Computed values

[r2SCAN+U] monoclinic Na2AgPuBr6 (space group No. 14): occupied Br 4p band centre relative to the VBM = -2.34 eV
[r²SCAN] tetragonal CeAl4 (space group No. 139): shortest Al–Al bond length = 2.53 Å, closest Ce–Al contact distance = 3.29 Å